DFT results

Crystal	Symmetry	System	Functional	Remark	Result
ZrNb2Al2	P4/mbm	-	r2SCAN+SOC	-	N(E) within ~0.2 eV of EF 0.611 states/eV per atom
Al3Y2Zn	P3m1	-	PET-OMAD-S (machine-learned potential)	-	C44 69.98 GPa; Poisson's ratio from the Hill-averaged bulk and shear moduli 0.194; aggregate compressional wave velocity VP 5.754 km/s; aggregate shear-wave velocity VS 3.544 km/s; Debye temperature (elastic) 427.2 K
Ag2AuIn	F-43m	-	DFT (PBEsol)	without LO-TO splitting	top zone-centre optical mode 138 cm^-1
BiRbSr	P4/nmm	-	PET-OMat-S (machine-learned potential)	-	Voigt–Reuss–Hill shear modulus 6.26 GPa; isotropic Young's modulus in the Voigt–Reuss–Hill (VRH) scheme 16.26 GPa; C11 25.67 GPa; C12 3.79 GPa; C13 9.69 GPa; C33 23.36 GPa
CoTa2	I4/mcm	-	TPSS	doubtful: it includes the strain energy of another functional's geometry	E_f -0.24 eV/atom
CN5NbTi5	P3m1	-	vdW-DF2	-	volume 10.5 Å3/atom
In4Pd3Pt5	P-1	-	r2SCAN+SOC	doubtful: it includes the strain energy of another functional's geometry	mixing energy relative to Pd2In and Pt2In in the C2/m structure -20.65 meV atom⁻¹
Ag2Ca3P4Zn2	P-3m1	-	PET-OMat-S (machine-learned potential)	-	lowest zone-centre optic mode frequency (negative when imaginary) 54.84 cm^-1
Ge4SiSn7	P3m1	ε_biax = +0.8% in the (0001) plane	DFT (PBEsol)	-	lowest zone-centre optic mode frequency (negative when imaginary) 26.11 cm^-1
LaNNi2P	Cmcm	-	optB86b-vdW	-	N(E) within ~0.4 eV of EF 0.671 states/eV per atom
Hf2Ti2Al3	P6/mmm	-	SCAN	-	volume 17.6 Å3/atom
Y2SSe2	Immm	+3% biaxial strain in the (100) plane	PET-OMAD-S (machine-learned potential)	-	volume 28.1 Å3/atom
Hf3TiIr4	Imm2	-1.5% biaxial strain in the (100) plane	optB88-vdW	-	N(E) within ~0.2 eV of EF 0.713 states/eV per atom
Mg2RuGa3	R-3m	-	OFR2	-	N(E) within ~0.4 eV of EF 0.392 states/eV per atom
Ni3In	P63/mmc	-	HSE06 hybrid DFT	doubtful; without LO-TO splitting	top zone-centre optical mode 339 cm^-1
ordered Ga0.25Al0.75Sb0.75As0.25	Pmm2	ε_biax = +0.75% in the (100) plane	HSE06 hybrid DFT	-	volume 27.9 Å3/atom